Calculated properties

According to LDA, the Al/H/2-layer AlP/GaP(110) heterostructure has a Schottky barrier height for electrons of 1.60 eV, a log₁₀ D(E_midgap) of 13.25 per eV and cm² and a work of separation W_sep of 0.926 J/m².

According to r2SCAN, Si:Cd (N_Cd = 10^20.4 cm⁻³, T_growth = 650 °C) (remark: an upper limit) has a base-10 logarithm of the equilibrium solubility in cm⁻³ of 10.00.

At the DFT (PBE) level, LaPd2 in P6/mmm, No. 191 shows a magnetization M of 0.00 μB/atom.

According to r2SCAN meta-GGA, LaRh6InGe3 in P-6m2, No. 187 has an atomic volume of 16.5 Å3/atom.